{"formula": "a-InGaZnO4 cooled at a rate of 3 × 10¹² K/s", "case": "Ga atom (bonded to 4 O; 2.96 Å from the defect) at interstitial H (charge -1; as H on metal; nearest metals Zn at 1.6 Å, Zn at 1.8 Å, Ga at 2.8 Å, Ga at 3.0 Å and In at 3.1 Å)", "xc": "HSE06 on r²SCAN geometries", "remark": "such values missed their lab check; a learned potential made the glass; usually not the lowest form at this charge", "quadrupole coupling C_Q of ⁷¹Ga [MHz]": 14.0}